First-principles data

At the r²SCAN level, the Ga(Al) defect (next to 6 Ag and 4 Al) in YAg7Al5 (C2) (1 in 10) shows an a-axis length of 10.66 Å, a unit cell dimension b of 9.150 Å, a unit-cell edge length c of 5.359 Å, a doped-site bond distance d_avg, averaged over the 10 nearest neighbours of 2.816 Å and a per-atom volume change ΔV/V_0 of 0.020 %.

At the r²SCAN level, the Si(In) defect in CsCl-type RhIn (12.5% Si) shows an a-axis length of 3.177 Å, a doped-site bond distance d_avg, averaged over the 8 nearest neighbours of 2.625 Å and a per-atom volume change ΔV/V_0 of -2.546 %.

According to r²SCAN, MgZn2P2 (C2/m) has an a-axis length of 6.785 Å, a unit cell dimension b of 3.917 Å, a unit-cell edge length c of 6.480 Å, a ρ of 4.185 g/cm³, an average nearest-neighbour interatomic distance of 2.471 Å and an average bond length from Mg to its 6 closest atoms of 2.757 Å.

According to GGA-PBEsol, a (11-20) thin film of Ba6Pd2Zn (about 8 Å thick (on the ordered crystal's own axes)) has an a-axis length of 7.467 Å, a unit cell dimension b of 13.61 Å, an average nearest-neighbour interatomic distance of 3.009 Å and a thickness d from the bottommost to the topmost atom of 6.293 Å.

According to r²SCAN, the S(O) defect in spinel magnesium orthogermanate (1 in 32) has an a-axis length of 8.322 Å, a mean distance between the dopant and the closest atom of 2.094 Å and a per-atom volume change ΔV/V_0 of 2.705 %.

According to r²SCAN, Si substituting for Sb in Au5AgSb (P4/mmm) (1 in 4) has an a-axis length of 4.162 Å, a unit-cell edge length c of 7.765 Å, a doped-site bond distance d_avg, averaged over the 8 nearest neighbours of 2.642 Å and a per-atom volume change ΔV/V_0 of -2.275 %.

According to r²SCAN, Ga5Al2P4As3 (R3m) has an a-axis length of 3.923 Å and a unit-cell edge length c of 67.29 Å.

According to GGA-PBEsol, ordered Sn0.4Ge0.6 (C2/m) has an a-axis length of 7.368 Å, a unit cell dimension b of 4.254 Å and a unit-cell edge length c of 17.73 Å.

According to r²SCAN, the Zn(Si) defect in SrSi2-type barium disilicide (1 in 32) has an a-axis length of 6.742 Å, a doped-site bond distance d_avg, averaged over the 3 nearest neighbours of 2.483 Å and a per-atom volume change ΔV/V_0 of 0.213 %.

At the r2SCAN+D3(BJ) level, AsSBr (P2_1/m) shows an a-axis length of 6.253 Å, a unit cell dimension b of 3.712 Å and a unit-cell edge length c of 6.598 Å.

At the r²SCAN level, Co substituting for Cr in CrGa4 (R-3m) (1 in 5) shows an a-axis length of 7.886 Å, a unit-cell edge length c of 4.820 Å, a doped-site bond distance d_avg, averaged over the 8 nearest neighbours of 2.406 Å and a per-atom volume change ΔV/V_0 of -1.453 %.

At the r²SCAN level, Cd4SnSe5 (C2/m) shows an a-axis length of 7.049 Å, a unit cell dimension b of 4.067 Å and a unit-cell edge length c of 16.75 Å.

At the r²SCAN level, Cl substituting for Se (site 2 of 2) in Cd5Zn5S8Se2 (Cm) (1 in 4) shows an a-axis length of 29.24 Å, a unit cell dimension b of 3.972 Å, a unit-cell edge length c of 8.050 Å, a doped-site bond distance d_avg, averaged over the 4 nearest neighbours of 2.679 Å and a per-atom volume change ΔV/V_0 of 0.840 %.

At the r²SCAN level, Au6Ag5Ge (Immm) shows an a-axis length of 4.138 Å, a unit cell dimension b of 8.168 Å and a unit-cell edge length c of 12.38 Å.

According to r²SCAN, Hf substituting for Zr (site 1 of 2) in Zr3NbC4 (Cmmm) (1 in 12) has an a-axis length of 6.573 Å, a unit cell dimension b of 9.275 Å, a unit-cell edge length c of 3.284 Å, a doped-site bond distance d_avg, averaged over the 6 nearest neighbours of 2.344 Å and a per-atom volume change ΔV/V_0 of -0.278 %.

According to r²SCAN, SrV2O5 (Pmmn) has an a-axis length of 3.706 Å, a unit cell dimension b of 11.20 Å and a unit-cell edge length c of 5.124 Å.

At the r²SCAN level, the Na(Ge) defect in chalcopyrite cadmium germanium arsenide (1 in 8) shows an a-axis length of 5.966 Å, a unit-cell edge length c of 11.61 Å, a doped-site bond distance d_avg, averaged over the 4 nearest neighbours of 2.730 Å and a per-atom volume change ΔV/V_0 of 2.107 %.

According to r²SCAN, Zr6VSb2 (P31m) has an a-axis length of 7.758 Å and a unit-cell edge length c of 3.776 Å.

According to r²SCAN, Mg3Sc3CuGe2 (P31m) has an a-axis length of 6.980 Å and a unit-cell edge length c of 4.039 Å.

At the r²SCAN level, P substituting for N (next to 3 Mg and 3 Ta) in Mg4Ta3MnN8 (R-3m) (1 in 16) shows an a-axis length of 6.248 Å, a unit-cell edge length c of 15.45 Å, a doped-site bond distance d_avg, averaged over the 6 nearest neighbours of 2.355 Å and a per-atom volume change ΔV/V_0 of 4.786 %.

At the HSE06+D3 level, S substituting for Se in SeO2 (P212121) (1 in 8) shows an a-axis length of 4.322 Å, a unit cell dimension b of 5.249 Å, a unit-cell edge length c of 8.018 Å, a doped-site bond distance d_avg, averaged over the 3 nearest neighbours of 1.563 Å and a per-atom volume change ΔV/V_0 of 0.097 %.

At the r²SCAN level, HfSe (I41md) shows an a-axis length of 3.550 Å, a unit-cell edge length c of 12.29 Å, a ρ of 11.04 g/cm³, an average nearest-neighbour interatomic distance of 2.710 Å and a shortest nearest-neighbor distance of 2.710 Å.

At the r2SCAN+D3(BJ) level, ordered ZrBr1.5Cl1.5 (P-62m) shows an a-axis length of 6.642 Å and a unit-cell edge length c of 6.134 Å.

At the r²SCAN level, gamma′-trinickel aluminide shows an a-axis length of 3.526 Å, a ρ of 7.691 g/cm³, an average nearest-neighbour interatomic distance of 2.493 Å and an average bond length from Ni to its 12 closest atoms of 2.493 Å. In experiments on it, a = 3.56 Å and the density is 7.5 g/cm³.